First-principles data

formula  space group  system  theory  remark  result
amorphous InGaZnO_x (In/Ga/Zn molar ratio 2/1/2)  -  Zn atom (bonded to 4 O; 3.04 Å from the defect) at an O vacancy holding one H (charge -1; as H on metal; the missing O was bonded to 1 In, 1 Ga and 1 Zn; nearest metals Ga at 1.5 Å, Zn at 1.9 Å, In at 2.0 Å, Zn at 3.4 Å and Zn at 3.7 Å)  DFT-r2SCAN  not checked against measurements; a learned potential made the glass; it may ionize in a larger cell; metals trap two of the electrons, and in HSE06 such forms are almost never as stable as charge +1; without the cell's charged background, about 0.2 eV higher per unit of positive charge; with the core hole its sign may differ  initial-state Zn 1s binding-energy shift (relative to its element's mean in the defect-free film) 0.21 eV; initial-state Zn 1s binding-energy shift (relative to the same atom without the defect) 0.18 eV
copper (Cu)  Fm-3m, #225  triangular 10-atom Cu islands on the (111) surface, no reconstruction, monatomic height, on regular lattice sites, (6×6) surface cell, bounded by A-type (square microfacet) and B-type (triangular microfacet) steps, respectively  RPBE on rescaled PBEsol geometries  not checked against measurements; includes the corners and the periodic images  energy of the A-step island minus the B-step island's 61.0 meV; energy of the A-step island minus the B-step island's (per atomic spacing of perimeter) 4.6 meV
amorphous In-Ga oxide (In:Ga = 1:5)  -  O atom (bonded to 3 Ga; 2.76 Å from the defect) at an O vacancy holding one H (charge -1; as H on metal; the missing O was bonded to 3 Ga; nearest metals Ga at 2.0 Å, Ga at 2.2 Å, Ga at 2.2 Å, Ga at 3.4 Å and In at 3.5 Å)  LAK on r2SCAN geometries  such values missed their lab check; a learned potential made the glass; it may ionize in a larger cell; metals trap two of the electrons, and in HSE06 such forms are almost never as stable as charge +1  quadrupole coupling C_Q of ¹⁷O 4.46 MHz
lanthanum-substituted HfO2 in the ferroelectric o-phase (Pca21) with a cation doping level of 6.25%, a compensating vacancy concentration of 1.56% of O sites and sequential dopant filling of adjacent (001) cation layers  -  σ = 0, Hf30La2O63 simulation cell, monodomain, direction 1 = longest axis, direction 3 = +P defined from the fluorite structure  DFT (LDA)  not checked against measurements  elastic constant C11 395 GPa; elastic constant C22 387 GPa; elastic constant C33 365 GPa; elastic constant C23 131 GPa; elastic constant C13 122 GPa; elastic constant C12 163 GPa
HCN* dissociation to CH* + N* on the Al/Sc termination of Al3Sc(111), N-precovered at 12.1 nm⁻²  -  1.16 nm² surface supercell  r2SCAN+rVV10//rev-vdW-DF2  not checked against measurements; the surface itself rearranges; the layer rearranges into a higher form than its reference, and a lower one may exist; the layer rearranges into a lower form than its reference; the layer has a lower arrangement that the search missed; may include a further rebuilding of the surface  reaction energy (each species adsorbed separately) -1.73 eV
amorphous InGaZnO_x (In/Ga/Zn molar ratio 2/1/3)  -  O atom (bonded to 2 Ga and 1 Zn; 3.83 Å from the defect) at interstitial H (charge -1; as a hydroxyl; nearest metals Zn at 2.5 Å, Zn at 2.6 Å, Zn at 2.6 Å, Ga at 2.7 Å and In at 2.7 Å)  LAK on r2SCAN geometries  such values missed their lab check; a learned potential made the glass; it may ionize in a larger cell; metals trap two of the electrons, and in HSE06 such forms are almost never as stable as charge +1  quadrupole coupling C_Q of ¹⁷O 3.50 MHz
chlorinated monoclinic HfO2(-111) bearing 2.3 terminal Cl/nm² and 6.9 μ-Cl/nm²  -  recoil ejection of O from the surface, PKA: O, 3 O-Hf bonds to the surface, depth 2.20 Å below the highest atom, recoil energy 11.75 eV at polar angle 25° from the outward normal, random unblocked azimuth, 1.31 nm² cell, 0 K, single MD trajectory  r2SCAN molecular dynamics  -  greatest force pulling the O back 8.12 eV/Å; rise of the O at the greatest force 1.20 Å; angle of its flight from the normal (as the O comes clear) 14 degrees; kinetic energy of its lateral motion (as the O comes clear) 0.05 eV; kinetic energy of the slab (as the O comes clear) 0.81 eV; largest displacement in the slab (as the O comes clear) 0.62 Å
one Cr adatom on Si(111):Cl (one Cl on each surface Si)  -  -  HSE06+D3(BJ)//r2SCAN+rVV10  the same calculation in r2SCAN+rVV10 missed its lab check on metal adatoms; the adatom is metastable, as it's lower once it enters or rearranges the surface; the program warned about an electronic state  adsorption energy from the free atom (negative if bound) -1.741 eV
alpha-quartz germanium(IV) oxide  -  Hf replacing Ge next to P replacing Ge, charge 0, spin 1/2, about C1 symmetry, nucleus: Ge with 4 O at 1.73 to 1.75 Å, 3.2 Å from the atom with the most spin  PBEsol on HSE06 geometries  this charge is never the stable one  quadrupole coupling eQVzz/h of ⁷³Ge 10.1 MHz; net spin on the atom (in its Voronoi cell) 0.018 electrons
amorphous InGaZnO4 with 6.9 OH/nm²  -  band of the O-H stretch of hydrogen-bonded OH bonded to two Zn (one mode per cell) at the reacting site before the step O-H* + O-AlCl2* → (O)2AlCl* + HCl (earlier: AlCl3 monomer binds at O-H and loses Cl as HCl), 1.2 nm² supercell  r2SCAN+rVV10  such values missed their lab check in r2SCAN+rVV10; one small patch, and a learned potential made the glass; other bonds also changed, which the equation doesn't show  harmonic wavenumber 3651 cm-1; harmonic wavenumber with D in place of H 2658 cm-1
amorphous InGaZnO_x (In/Ga/Zn molar ratio 3/2/1)  -  Ga atom (bonded to 5 O; 3.65 Å from the defect) at an O vacancy holding one H (charge -1; as H on metal; the missing O was bonded to 2 In and 2 Ga; nearest metals Ga at 1.6 Å, In at 2.1 Å, Ga at 2.2 Å, In at 2.8 Å and Zn at 3.4 Å)  DFT-r2SCAN  such values missed their lab check; a learned potential made the glass; it may ionize in a larger cell; metals trap two of the electrons, and in HSE06 such forms are almost never as stable as charge +1; the sign means little, as η is near 1  quadrupole coupling C_Q of ⁷¹Ga -6.1 MHz; field-gradient asymmetry η 0.94
reaction of Al(N(CH3)2)3* with NiCl2* to form Al(N(CH3)2)3Cl* and NiCl* on Al-terminated NiAl(100)  -  -  rev-vdW-DF2  close to its periodic image, so may depend on the cell's size  Ni-Cl distance in the transition state (breaking bond) 4.28 Å; Al-Cl distance in the transition state (forming bond) 2.54 Å; magnitude of the transition state's imaginary frequency (rigid slab) 38 cm-1; net Bader charge on the adsorbate in the transition state -3.45 e; zero-point correction to the forward barrier 0.02 eV
4H-SiC (P63mc) with Se on 6.25% of the Si sites (3.0×10²¹ cm⁻³)  -  periodic array of neutral dopants, site beside 4 C (quasi-cubic), at the undoped r2SCAN lattice, site symmetry m, no spin-orbit coupling  LAK on r2SCAN geometries  not checked against measurements; another form is close in energy, and other methods may prefer it  shift of the valence band edge on doping (aligned at the host's cores) -0.038 eV; spectral weight kept by the valence band edge 86 %; share of the valence band edge on Se 3.8 %
organosilicate glass (SiCOH) with 25% of its bridges as Si-CH2-Si (Si32C16O48H32 model)  -  reaction Si-C + CH3OH → Si-OCH3 + H-C of one molecule with one Si-C bond, reacting bond Si–C, d = 1.86 Å, one site picked for a low TS, attacked Si: 3 O, 1 C neighbours, leaving C: 2 H, 2 Si neighbours at 110°, 110°, 112° to the bond, molecule not yet present  r2SCAN+rVV10  the glass is a bond-switching model  Bader charge of the attacked Si 3.14 e; Bader charge of the leaving C -1.50 e
Pt_6 cluster on the clean RuAl(110) surface  -  putative global minimum, unreacted with the surface  RPBE  the same calculation in r2SCAN+rVV10 missed its lab check; a larger cell may hold a lower, longer shape  binding energy per atom against isolated adatoms (positive if bound) 0.11 eV; energy to detach one atom as an isolated adatom 0.12 eV; energy per atom relative to the bulk metal -0.14 eV; binding energy per atom against free atoms (positive if bound) 4.97 eV; energy to split into adsorbed clusters of 4 and 2 atoms 0.46 eV; energy to split into adsorbed clusters of 3 and 3 atoms -0.02 eV
SiH3Cl(ads) → SiH2Cl(ads) + H(ads) on NiSi2(111) (Si termination, Cl precoverage 9.5 nm⁻²)  -  1.15 nm² surface supercell  r2SCAN+rVV10//rev-vdW-DF2  not checked against measurements; the surface itself rearranges; the layer rearranges into a higher form than its reference, and a lower one may exist  reaction energy (each species adsorbed separately) 0.65 eV